Computed values

## monoclinic Si$_5$Ta$_2$Zr$_4$ (space group No. 12)
MACE-MPA-0 (machine-learned potential) results
VRH shear modulus G: 55.54 GPa
Young's modulus (Voigt–Reuss–Hill average): 140.3 GPa
Γ-point frequency of the computational cell's topmost phonon branch: 392.9 cm⁻¹
VRH Poisson's ratio: 0.263
polycrystalline longitudinal sound velocity: 5.062 km/s
shear sound speed (polycrystalline): 2.869 km/s

## triclinic CdCu$_2$Ga$_2$S$_6$Zn (space group No. 1)
PET-OMat-S (machine-learned potential) results
VRH shear modulus G: 29.82 GPa
Young's modulus (Voigt–Reuss–Hill average): 78.01 GPa
Γ-point frequency of the computational cell's topmost phonon branch: 348.8 cm⁻¹
excess enthalpy over a mechanical mixture of Cm CuCdGaS$_3$ and Cm CuZnGaS$_3$: -1.026 meV/atom
VRH Poisson's ratio: 0.308
polycrystalline longitudinal sound velocity: 4.983 km/s

## orthorhombic CN$_2$OZr$_4$ (space group No. 65)
SevenNet-0 (machine-learned potential) results
VRH shear modulus G: 86.42 GPa
Young's modulus (Voigt–Reuss–Hill average): 228.8 GPa
Γ-point frequency of the computational cell's topmost phonon branch: 534.1 cm⁻¹
excess enthalpy over a mechanical mixture of Cmmm Zr$_4$C$_3$O and Cmmm Zr$_4$N$_3$O: -35.08 meV/atom
VRH Poisson's ratio: 0.324
polycrystalline longitudinal sound velocity: 6.891 km/s

## orthorhombic Cr$_6$Nb$_2$Sn (space group No. 71)
PET-OMat-S (machine-learned potential) results
VRH shear modulus G: 71.73 GPa
Young's modulus (Voigt–Reuss–Hill average): 189.8 GPa
Γ-point frequency of the computational cell's topmost phonon branch: 317.9 cm⁻¹
excess enthalpy over a mechanical mixture of I4/mmm Nb$_8$Sn and I4/mmm Cr$_8$Sn: 17.15 meV/atom
VRH Poisson's ratio: 0.323
polycrystalline longitudinal sound velocity: 5.829 km/s